Cs2K2PuO6 (C2/m) by r²SCAN → electron density of states mass 45 m_e, effective density of conduction states at 300 K 7.7e+21 per cm³, distance to the next conduction band 1.09 eV, hole mass 4.7 m_e, hole density of states mass 9.3 m_e, effective density of valence states at 300 K 7.1e+20 per cm³
C$_2$H$_{12}$N$_6$O$_8$S$_2$Zn (No. 122) by r²SCAN+rVV10 → electron density of states mass 0.62 m_e, effective density of conduction states at 300 K 1.2e+19 per cm³, distance to the next conduction band 0.59 eV, hole mass 10 m_e, hole density of states mass 14 m_e, effective density of valence states at 300 K 1.3e+21 per cm³
Cs$_{10}$Te$_4$Se (No. 87) by r²SCAN+rVV10 → electron density of states mass 0.33 m_e, effective density of conduction states at 300 K 4.8e+18 per cm³, distance to the next conduction band 0.58 eV, hole mass 3.4 m_e, hole density of states mass 11 m_e, effective density of valence states at 300 K 9e+20 per cm³
PbB4O7 (Pmn21) by r²SCAN → electron density of states mass 0.65 m_e, effective density of conduction states at 300 K 1.3e+19 per cm³, distance to the next conduction band 0.79 eV, hole mass 1.9 m_e, hole density of states mass 1.9 m_e, effective density of valence states at 300 K 6.7e+19 per cm³
C23H15BrO (P21) by r²SCAN+rVV10 → electron density of states mass 11 m_e, effective density of conduction states at 300 K 8.8e+20 per cm³, distance to the next conduction band 0.00 eV, hole mass 2.5 m_e, hole density of states mass 2.4 m_e, effective density of valence states at 300 K 9.5e+19 per cm³
Cs3NaAu2P2 (Pm) by r²SCAN+rVV10 → electron density of states mass 0.54 m_e, effective density of conduction states at 300 K 1e+19 per cm³, distance to the next conduction band 0.54 eV, hole mass 2.6 m_e, hole density of states mass 5.4 m_e, effective density of valence states at 300 K 3.2e+20 per cm³
Ba$_7$Pd(BO$_3$)$_6$ (No. 148) by r²SCAN → electron density of states mass 30 m_e, effective density of conduction states at 300 K 4.1e+21 per cm³, distance to the next conduction band 0.00 eV, hole mass 8.9 m_e, hole density of states mass 14 m_e, effective density of valence states at 300 K 1.3e+21 per cm³
Na$_2$YHgF$_8$ (No. 2) by r²SCAN → electron density of states mass 23 m_e, effective density of conduction states at 300 K 2.8e+21 per cm³, distance to the next conduction band of its spin 3.76 eV, hole mass 26 m_e, hole density of states mass 11 m_e, effective density of valence states at 300 K 9.5e+20 per cm³
CsNaP$_3$ (No. 69) by r²SCAN+rVV10 → electron density of states mass 0.64 m_e, effective density of conduction states at 300 K 1.3e+19 per cm³, distance to the next conduction band 0.76 eV, hole mass 0.58 m_e, hole density of states mass 0.59 m_e, effective density of valence states at 300 K 1.1e+19 per cm³
Ca10InNb5O24 (P1) by r²SCAN → electron density of states mass 3.6 m_e, effective density of conduction states at 300 K 1.7e+20 per cm³, distance to the next conduction band 0.17 eV, hole mass 11 m_e, hole density of states mass 9.3 m_e, effective density of valence states at 300 K 7.1e+20 per cm³
MnH2Cl4 (C2/m, monoclinic) by r²SCAN+U+rVV10 → electron density of states mass 3.8 m_e, effective density of conduction states at 300 K 1.8e+20 per cm³, distance to the next conduction band of its spin 0.57 eV, hole mass 1.8 m_e, hole density of states mass 5.8 m_e, effective density of valence states at 300 K 3.5e+20 per cm³
Cm$_2$Se$_2$S (No. 63) by r²SCAN+rVV10 → electron density of states mass 0.34 m_e, effective density of conduction states at 300 K 4.9e+18 per cm³, distance to the next conduction band of its spin 0.38 eV, distance to the conduction bottom of the other spin 0.34 eV, hole mass 0.43 m_e, hole density of states mass 0.35 m_e